the reactant complex (RC) of the protolysis GeCl(OH)3(g) + H2O(g) → Ge(OH)4(g) + HCl(g) (calculated as a singlet) was studied in ωB97X-D3(BJ), where its Ge-Cl distance (bond that the reaction breaks) equals 2.12 Å, its Ge-Cl Mayer bond order (bond that the reaction breaks) equals 1.07, its H-O distance (bond that the reaction breaks) equals 0.97 Å, its H-O Mayer bond order (bond that the reaction breaks) equals 0.97, its Ge-O distance (bond that the reaction forms) equals 3.43 Å and its Ge-O Mayer bond order (bond that the reaction forms) equals 0.04.